| Compound | Symmetry | Case | Theory | Remark | Result |
|---|---|---|---|---|---|
| SiBrCl₃* → SiBrCl₂* + Cl* on C49 TiSi₂(021) (Si-terminated, a < c < b setting) | - | - | RPBE//rev-vdW-DF2 | - | energy of the transition state relative to the gas-phase reactant 1.18 eV |
| bare (110) surface of rutile TiO₂ | - | etch step Br2(g) → Br (on 1 O) + Br (on 1 Ti) (Br2 breaking its Br-Br bond), 1.15 nm² supercell | transition-state theory on ωB97M-V//r²SCAN+rVV10 | not checked against measurements; sensitive to the slab's thickness | log10 of the rate of crossing the barrier in s⁻¹ (from the gas at 1 Torr, per free site, 250 °C) -2.5; log10 of the rate of crossing the barrier in s⁻¹ (from the gas at 1 Torr, per free site, 600 °C) -0.7; log10 of the rate constant of crossing the barrier in s⁻¹ (from the adsorbed state, 25 °C) -6.3; log10 of the rate constant of crossing the barrier in s⁻¹ (from the adsorbed state, 250 °C) 1.6; log10 of the rate constant of crossing the barrier in s⁻¹ (from the adsorbed state, 600 °C) 5.8 |
| SiI* ⟶ I* + Si* dissociation on the Si-terminated (110) facet of Mo₃Si | - | - | rev-vdW-DF2 | the saddle has no imaginary mode on a rigid slab; the saddle is mainly another motion than the bond's breaking | Si-I distance in the transition state (breaking bond) 2.52 Å; net Bader charge on the adsorbate in the transition state -0.19 e; zero-point correction to the forward barrier -0.01 eV |
| AuSn2 | Pbca | r2SCAN structure, axes a < b < c | PBEsol + Boltzmann transport with a constant relaxation time | the same calculation in r2SCAN missed its lab check on Hall coefficients for a constant mean free path; the mean Hall coefficient's sign depends on the scattering that is assumed | ordinary weak-field Hall coefficient at 295 K (negative if electron-like) (field along a) 4.17 ×10⁻¹⁰ m³/C; ordinary weak-field Hall coefficient at 295 K (negative if electron-like) (field along b) -2.53 ×10⁻¹⁰ m³/C; ordinary weak-field Hall coefficient at 295 K (negative if electron-like) (field along c) -8.56 ×10⁻¹⁰ m³/C; ordinary weak-field Hall coefficient at 295 K (negative if electron-like) (averaged over directions) -2.31 ×10⁻¹⁰ m³/C |
| amorphous 1:2:1 indium-gallium-zinc oxide | - | O atom (bonded to 4 In at 2.11 to 2.50 Å), defect-free, melt-quenched sample 4 | LAK on r²SCAN geometries | such values missed their lab check; a learned potential made the glass | quadrupole coupling C_Q of ¹⁷O 2.06 MHz |
| aqueous cleavage of the Si-N bond of SiH(NH2)2-NHSiH3 (a cluster model of hydrogen-rich nitride or polysilazane) by F⁻ | - | explicit solvation by 3 further H2O, 1 mol dm⁻³ etchant, by an associative mechanism | ωB97M-V/SMD//B3LYP-D4 | this method missed its lab check | electronic energy of the product complex relative to the separated reactants -71.6 kJ/mol |
| shorted capacitor of monoclinic (P21/c) Hf0.5Zr0.5O2 (001) between Si-ended CoSi2(001) electrodes | - | 8 cation planes thick, ordered alloy, clamped to the polar phase's lattice, twofold axis a along the polar phase's long axis, fluorite-type CoSi2 strained to fit the film, abrupt single-domain model | LDA on r²SCAN+rVV10 geometries | not checked against measurements; the electrode is strained by up to 5.1% | energy relative to the same capacitor with a polar film -19 meV per formula unit; part of the energy relative to the polar capacitor that comes from the two interfaces and the field 0.21 J/m² |
| Ag substituting for Mo in amorphous MoN | - | unweighted average over sites | RPBE on r²SCAN geometries | not checked against measurements; a learned potential made the glass | substitution energy (against bulk Ag and bulk Mo) 2.71 eV |